EtI adsorbed on bare Ru(0001), coverage 0.99 per nm², intact by r2SCAN+rVV10 (remark: at best metastable, as a reacted form is lower in r2SCAN+rVV10) => energy cost of deforming the surface to its adsorbed geometry 0.07 eV, adsorbate contribution to the deformation energy 0.04 eV, interaction energy between the deformed adsorbate and the deformed surface -1.73 eV, non-local van der Waals contribution to the adsorption energy -0.50 eV
AlMe3 adsorbed on β-Si3N4(0001) with 6.0 Cl and 6.0 NH per nm², coverage 0.67 per nm², intact by r2SCAN+rVV10 (remark: at best metastable, as a reacted form is lower in r2SCAN+rVV10) => energy cost of deforming the surface to its adsorbed geometry 0.01 eV, adsorbate contribution to the deformation energy 0.02 eV, interaction energy between the deformed adsorbate and the deformed surface -0.41 eV, non-local van der Waals contribution to the adsorption energy -0.24 eV
PH3 adsorbed on amorphous SiO2 with 4.1 F per nm², coverage 0.69 per nm², intact by r2SCAN+rVV10 (remark: one small patch, and a learned potential made the glass; the surface is metastable, as it has a lower form) => energy cost of deforming the surface to its adsorbed geometry 0.00 eV, adsorbate contribution to the deformation energy 0.00 eV, interaction energy between the deformed adsorbate and the deformed surface -0.28 eV, non-local van der Waals contribution to the adsorption energy -0.19 eV, ΔZPE of adsorption 0.05 eV, highest normal-mode wavenumber of the adsorbate in the harmonic approximation 2418 1/cm
MeCHO adsorbed on hydroxylated anatase TiO2(001), with 4.7 terminal OH per nm², coverage 0.78 per nm², intact by r2SCAN+rVV10 (remark: the real surface's reconstruction is left out; at best metastable, as a reacted form is lower in r2SCAN+rVV10) => energy cost of deforming the surface to its adsorbed geometry 0.39 eV, adsorbate contribution to the deformation energy 0.03 eV, interaction energy between the deformed adsorbate and the deformed surface -1.13 eV, non-local van der Waals contribution to the adsorption energy -0.22 eV
N2H4 adsorbed on Si(100)-(2×1) with one OH and one H per dimer, all OH on the same side of the row, coverage 0.85 per nm², intact by r2SCAN+rVV10 => energy cost of deforming the surface to its adsorbed geometry 0.26 eV, adsorbate contribution to the deformation energy 0.00 eV, interaction energy between the deformed adsorbate and the deformed surface -1.12 eV, non-local van der Waals contribution to the adsorption energy -0.16 eV, ΔZPE of adsorption 0.08 eV, highest normal-mode wavenumber of the adsorbate in the harmonic approximation 3541 1/cm
tBuOH adsorbed on fluorinated monoclinic HfO2(-111), with 18.3 F per nm², coverage 0.76 per nm², intact by r2SCAN+rVV10 (remark: the surface is metastable, as it has a lower form; a bond of the surface opens) => energy cost of deforming the surface to its adsorbed geometry 0.81 eV, adsorbate contribution to the deformation energy 0.16 eV, interaction energy between the deformed adsorbate and the deformed surface -2.40 eV, non-local van der Waals contribution to the adsorption energy -0.41 eV
CO/diamond(100)-(2×1) with one H on every dimer atom, coverage 0.99 per nm², intact by r2SCAN+rVV10 => energy cost of deforming the surface to its adsorbed geometry 0.00 eV, adsorbate contribution to the deformation energy 0.00 eV, interaction energy between the deformed adsorbate and the deformed surface -0.11 eV, non-local van der Waals contribution to the adsorption energy -0.09 eV, ΔZPE of adsorption 0.01 eV, highest normal-mode wavenumber of the adsorbate in the harmonic approximation 2186 1/cm
HfCl4 adsorbed on GaAs(100)-(2×2), ending in As-S pairs, coverage 0.78 per nm², intact by r2SCAN+rVV10 => energy cost of deforming the surface to its adsorbed geometry 0.05 eV, adsorbate contribution to the deformation energy 0.38 eV, interaction energy between the deformed adsorbate and the deformed surface -1.32 eV, non-local van der Waals contribution to the adsorption energy -0.46 eV, ΔZPE of adsorption 0.01 eV, highest normal-mode wavenumber of the adsorbate in the harmonic approximation 383 1/cm
NH adsorbed on bare TiSi2(001), Strukturbericht type C54, coverage 0.64 per nm², intact by r2SCAN+rVV10 (remark: the thin slab distorts; the surface is metastable, as it has a lower form) => energy cost of deforming the surface to its adsorbed geometry 0.18 eV, adsorbate contribution to the deformation energy 0.02 eV, interaction energy between the deformed adsorbate and the deformed surface -5.79 eV, non-local van der Waals contribution to the adsorption energy -0.13 eV, ΔZPE of adsorption 0.19 eV, highest normal-mode wavenumber of the adsorbate in the harmonic approximation 3484 1/cm
pyridine adsorbed on bare hexagonal La2O3(0001), coverage 0.83 per nm², intact by r2SCAN+rVV10 => energy cost of deforming the surface to its adsorbed geometry 0.21 eV, adsorbate contribution to the deformation energy 0.00 eV, interaction energy between the deformed adsorbate and the deformed surface -1.06 eV, non-local van der Waals contribution to the adsorption energy -0.40 eV
tBuNH2 adsorbed on hydroxylated α-Al2O3(0001), with 15.3 bridging OH per nm², coverage 0.73 per nm², intact by r2SCAN+rVV10 => energy cost of deforming the surface to its adsorbed geometry 0.04 eV, adsorbate contribution to the deformation energy 0.01 eV, interaction energy between the deformed adsorbate and the deformed surface -0.71 eV, non-local van der Waals contribution to the adsorption energy -0.26 eV
clean monoclinic ZrO2(-111) substrate after HfCl4 adsorption, coverage 0.75 per nm², intact by r2SCAN+rVV10 (remark: partly dissociated, with a bond stretched by over 18%) => energy cost of deforming the surface to its adsorbed geometry 2.42 eV, adsorbate contribution to the deformation energy 2.98 eV, interaction energy between the deformed adsorbate and the deformed surface -8.82 eV, non-local van der Waals contribution to the adsorption energy -0.67 eV, ΔZPE of adsorption 0.02 eV, highest normal-mode wavenumber of the adsorbate in the harmonic approximation 370 1/cm
NF3 adsorbed on bare CoSi2(111), ending in a Si-Co-Si trilayer, coverage 0.91 per nm², intact by r2SCAN+rVV10 (remark: at best metastable, as a reacted form is lower in r2SCAN+rVV10) => energy cost of deforming the surface to its adsorbed geometry 0.00 eV, adsorbate contribution to the deformation energy 0.00 eV, interaction energy between the deformed adsorbate and the deformed surface -0.17 eV, non-local van der Waals contribution to the adsorption energy -0.13 eV, ΔZPE of adsorption 0.01 eV, highest normal-mode wavenumber of the adsorbate in the harmonic approximation 1033 1/cm
Hf(OtBu)4 adsorbed on bare Mo(110), coverage 0.65 per nm², intact by r2SCAN+rVV10 => energy cost of deforming the surface to its adsorbed geometry 0.52 eV, adsorbate contribution to the deformation energy 4.13 eV, interaction energy between the deformed adsorbate and the deformed surface -7.83 eV, non-local van der Waals contribution to the adsorption energy -1.90 eV
SiH2Cl2 adsorbate on a substrate-free WS2 monolayer, coverage 0.72 per nm², intact by r2SCAN+rVV10 => energy cost of deforming the surface to its adsorbed geometry 0.00 eV, adsorbate contribution to the deformation energy 0.00 eV, interaction energy between the deformed adsorbate and the deformed surface -0.32 eV, non-local van der Waals contribution to the adsorption energy -0.24 eV, ΔZPE of adsorption 0.01 eV, highest normal-mode wavenumber of the adsorbate in the harmonic approximation 2275 1/cm
H2S adsorbed on bare InAs(110), coverage 0.64 per nm², intact by r2SCAN+rVV10 => energy cost of deforming the surface to its adsorbed geometry 0.08 eV, adsorbate contribution to the deformation energy 0.02 eV, interaction energy between the deformed adsorbate and the deformed surface -0.89 eV, non-local van der Waals contribution to the adsorption energy -0.16 eV, ΔZPE of adsorption 0.06 eV, highest normal-mode wavenumber of the adsorbate in the harmonic approximation 2411 1/cm
AlEt3 adsorbed on hydroxylated wurtzite ZnO(10-10), with 3.0 terminal OH, 3.0 bridging OH and 3.0 H2O per nm², coverage 0.75 per nm², intact by r2SCAN+rVV10 (remark: a bond of the surface opens) => energy cost of deforming the surface to its adsorbed geometry 0.66 eV, adsorbate contribution to the deformation energy 0.47 eV, interaction energy between the deformed adsorbate and the deformed surface -2.96 eV, non-local van der Waals contribution to the adsorption energy -0.54 eV
AlCl3 on 4H-SiC(0001) terminated by one H atom per surface Si atom, coverage 1.02 per nm², intact by r2SCAN+rVV10 => energy cost of deforming the surface to its adsorbed geometry 0.06 eV, adsorbate contribution to the deformation energy 0.15 eV, interaction energy between the deformed adsorbate and the deformed surface -0.66 eV, non-local van der Waals contribution to the adsorption energy -0.29 eV, ΔZPE of adsorption 0.02 eV, highest normal-mode wavenumber of the adsorbate in the harmonic approximation 591 1/cm
Ru(EtCp)2 adsorbed on bare NiSi(010), in the setting Pnma, whose b is the shortest axis, coverage 0.44 per nm², intact by r2SCAN+rVV10 (remark: the thin slab distorts; the surface is metastable, as it has a lower form) => energy cost of deforming the surface to its adsorbed geometry 0.04 eV, adsorbate contribution to the deformation energy 0.32 eV, interaction energy between the deformed adsorbate and the deformed surface -1.57 eV, non-local van der Waals contribution to the adsorption energy -0.76 eV
clean RuO2(110) with adsorbed MoOCl4, coverage 0.85 per nm², intact by r2SCAN+rVV10 (remark: the slab's magnetism is unchecked; the slab's magnetism is probably much exaggerated; at best metastable, as a reacted form is lower in r2SCAN+rVV10) => energy cost of deforming the surface to its adsorbed geometry 0.21 eV, adsorbate contribution to the deformation energy 0.52 eV, interaction energy between the deformed adsorbate and the deformed surface -3.24 eV, non-local van der Waals contribution to the adsorption energy -0.56 eV, ΔZPE of adsorption 0.01 eV, highest normal-mode wavenumber of the adsorbate in the harmonic approximation 913 1/cm
clean NiO(100) with adsorbed NH3, coverage 0.73 per nm², intact by r2SCAN+rVV10 (remark: no Hubbard U) => energy cost of deforming the surface to its adsorbed geometry 0.09 eV, adsorbate contribution to the deformation energy 0.01 eV, interaction energy between the deformed adsorbate and the deformed surface -1.14 eV, non-local van der Waals contribution to the adsorption energy -0.15 eV, ΔZPE of adsorption 0.10 eV, highest normal-mode wavenumber of the adsorbate in the harmonic approximation 3576 1/cm
CH4 adsorbed on freestanding monolayer h-BN, coverage 0.74 per nm², intact by r2SCAN+rVV10 => energy cost of deforming the surface to its adsorbed geometry 0.00 eV, adsorbate contribution to the deformation energy 0.00 eV, interaction energy between the deformed adsorbate and the deformed surface -0.13 eV, non-local van der Waals contribution to the adsorption energy -0.08 eV, ΔZPE of adsorption 0.02 eV, highest normal-mode wavenumber of the adsorbate in the harmonic approximation 3146 1/cm
atomic S/RuAl(110), clean surface, coverage 1.00 per nm² by r2SCAN+rVV10 => energy cost of deforming the surface to its adsorbed geometry 0.16 eV, interaction energy between the deformed adsorbate and the deformed surface -5.67 eV, non-local van der Waals contribution to the adsorption energy -0.18 eV, ΔZPE of adsorption 0.04 eV, highest normal-mode wavenumber of the adsorbate in the harmonic approximation 399 1/cm
dicobalt hexacarbonyl tert-butylacetylene adsorbed on Ir(111), with a quarter layer of O in fcc hollows (2×2), coverage 0.98 per nm², intact by r2SCAN+rVV10 (remark: at best metastable, as a reacted form is lower in r2SCAN+rVV10) => energy cost of deforming the surface to its adsorbed geometry 0.34 eV, adsorbate contribution to the deformation energy 1.77 eV, interaction energy between the deformed adsorbate and the deformed surface -3.60 eV, non-local van der Waals contribution to the adsorption energy -1.33 eV
InMe3 adsorbed on TiN(111), with a full layer of O in the places of the next N, coverage 1.08 per nm², intact by r2SCAN+rVV10 (remark: an idealized termination; at best metastable, as a reacted form is lower in r2SCAN+rVV10) => energy cost of deforming the surface to its adsorbed geometry 0.03 eV, adsorbate contribution to the deformation energy 0.06 eV, interaction energy between the deformed adsorbate and the deformed surface -0.76 eV, non-local van der Waals contribution to the adsorption energy -0.43 eV
AlMe2Cl adsorbed on Ge(100)-(2×1), with one H on each dimer atom, coverage 0.78 per nm², intact by r2SCAN+rVV10 => energy cost of deforming the surface to its adsorbed geometry 0.07 eV, adsorbate contribution to the deformation energy 0.11 eV, interaction energy between the deformed adsorbate and the deformed surface -0.86 eV, non-local van der Waals contribution to the adsorption energy -0.32 eV
MoO2Cl2 adsorbed on bare cubic TaN(100), distorted, coverage 0.65 per nm², intact by r2SCAN+rVV10 (remark: the thin slab distorts; the surface is metastable, as it has a lower form) => energy cost of deforming the surface to its adsorbed geometry 2.45 eV, adsorbate contribution to the deformation energy 6.85 eV, interaction energy between the deformed adsorbate and the deformed surface -16.05 eV, non-local van der Waals contribution to the adsorption energy -0.64 eV, ΔZPE of adsorption 0.04 eV, highest normal-mode wavenumber of the adsorbate in the harmonic approximation 725 1/cm
CH3 adsorbed on bare Rh(111), coverage 1.01 per nm², intact by r2SCAN+rVV10 => energy cost of deforming the surface to its adsorbed geometry 0.05 eV, adsorbate contribution to the deformation energy 0.51 eV, interaction energy between the deformed adsorbate and the deformed surface -2.67 eV, non-local van der Waals contribution to the adsorption energy -0.22 eV, ΔZPE of adsorption 0.08 eV, highest normal-mode wavenumber of the adsorbate in the harmonic approximation 2817 1/cm
BI3 adsorbate on the clean (111) surface of copper, coverage 1.14 per nm², intact by r2SCAN+rVV10 (remark: at best metastable, as a reacted form is lower in r2SCAN+rVV10) => energy cost of deforming the surface to its adsorbed geometry 0.05 eV, adsorbate contribution to the deformation energy 2.14 eV, interaction energy between the deformed adsorbate and the deformed surface -4.62 eV, non-local van der Waals contribution to the adsorption energy -0.78 eV, ΔZPE of adsorption -0.03 eV, highest normal-mode wavenumber of the adsorbate in the harmonic approximation 430 1/cm
NH2 on bare, buckled-dimer Si0.5Ge0.5(100) with p(2×2) periodicity, coverage 0.82 per nm², intact by r2SCAN+rVV10 (remark: one random arrangement of the alloy) => energy cost of deforming the surface to its adsorbed geometry 0.71 eV, adsorbate contribution to the deformation energy 0.06 eV, interaction energy between the deformed adsorbate and the deformed surface -4.35 eV, non-local van der Waals contribution to the adsorption energy -0.09 eV, ΔZPE of adsorption 0.17 eV, highest normal-mode wavenumber of the adsorbate in the harmonic approximation 3636 1/cm
HfCl4 adsorbed on bare bixbyite Y2O3(111), coverage 0.52 per nm², intact by r2SCAN+rVV10 (remark: at best metastable, as a reacted form is lower in r2SCAN+rVV10) => energy cost of deforming the surface to its adsorbed geometry 1.66 eV, adsorbate contribution to the deformation energy 2.56 eV, interaction energy between the deformed adsorbate and the deformed surface -8.09 eV, non-local van der Waals contribution to the adsorption energy -0.51 eV, ΔZPE of adsorption 0.02 eV, highest normal-mode wavenumber of the adsorbate in the harmonic approximation 384 1/cm
SiHMe3 adsorbed on bare NiAl(110), coverage 1.08 per nm², intact by r2SCAN+rVV10 => energy cost of deforming the surface to its adsorbed geometry 0.11 eV, adsorbate contribution to the deformation energy 0.06 eV, interaction energy between the deformed adsorbate and the deformed surface -0.73 eV, non-local van der Waals contribution to the adsorption energy -0.34 eV